Computed values

P substituting for Si at the coincidence interface of tetragonal MoSi2(110) with Si-terminated 3C-SiC(111), substitution at the most open Si site, coverage one solute per 0.71 nm², 4 and 9 surface cells matched, relative rotation 0.1°, SiC strained -2% and -2.3% | r2SCAN (remark: not checked against measurements; an idealized interface, with no sites tried inside the SiC) | E_seg relative to a substitutional site in bulk MoSi2 (negative if bound): -0.30 eV
Cu substituting for Si at the (112)[1-10] symmetric tilt grain boundary in C11b MoSi2, substituting for Si 2.8 Å from the boundary plane, one solute atom per 0.82 nm² | r2SCAN (remark: not checked against measurements) | E_seg relative to a substitutional site in bulk MoSi2 (negative if bound): -0.21 eV
Si substituting for Mo at the coincidence interface of tetragonal MoSi2(110) with Ti-terminated TiN(111), substituting on the most compressed Mo site, one antisite atom per 0.71 nm², matched at 4:9 surface cells, rotated by 0.1°, TiN strained by 0.9% and 0.6% | r2SCAN (remark: not checked against measurements; an idealized interface, with no sites tried inside the TiN) | E_seg relative to a substitutional site in bulk MoSi2 (negative if bound): -0.73 eV
S-for-Mo substitution at the CSL interface of tetragonal MoSi2(110) and WC-type TaN(0001) (Ta-terminated), one solute atom per 0.71 nm², with TaN strained 2.8% and 2.5% to fit a 4:9 surface-cell match at 0.1° rotation | r2SCAN (remark: not checked against measurements; an idealized interface, with no sites tried inside the TaN; the solute relaxes over 1 Å off that site) | segregation energy at the most stable site, relative to a substitutional site in bulk MoSi2 (negative = favorable segregation): -3.50 eV
Cl substituting for Si at the metastable form of the coincidence interface of tetragonal MoSi2(110) with O-terminated α-quartz SiO2(0001), one solute atom per 1.59 nm², with SiO2 strained 4.4% and 4% to fit a 9:7 surface-cell match at 19° rotation | PBEsol (remark: not checked against measurements; an idealized interface, with no sites tried inside the SiO2; the partner has distorted; the clean interface may be only metastable; the solute relaxes over 1 Å off that site) | segregation energy at the most stable site, relative to a substitutional site in bulk MoSi2 (negative = favorable segregation): -3.76 eV